First-principles data

DFT (LDA) predicts that Ge incorporated on the Si sublattice (Ge_Si) (next to 1 Mo, 5 Si and 4 W) in orthorhombic ordered W0.5Mo0.5Si2 [Cmme] (12.5% Ge-doped) has a DOS within ~0.4 eV of EF of 0.141 states/eV per atom.
DFT-PBEsol predicts that a neutral O vacancy (V_O) (6-fold site) in tetragonal Sr2ZrRuO6 [I4/m] (calculated in a cell of 30 atoms) has a DOS within ~0.4 eV of EF of 0.353 states/eV per atom, a spin polarization around the Fermi energy of -67.39 %, a total magnetic moment per cell of 5.999 Bohr magnetons and a largest atomic spin magnetic moment of 1.674 Bohr magnetons.
DFT-PBE gives Ni incorporated on the Au sublattice (Ni_Au) (next to 2 Cu, 3 In and 3 Sn) in trigonal Au2Cu2In3Sn [P3m1] (25% Ni-doped) a DOS within ~0.4 eV of EF of 0.401 states/eV per atom.
DFT-r2SCAN predicts that monoclinic Hf3ZrTe3S2Se3 [Cm] (remark: doubtful) has a DOS within ~0.4 eV of EF of 0.092 states/eV per atom.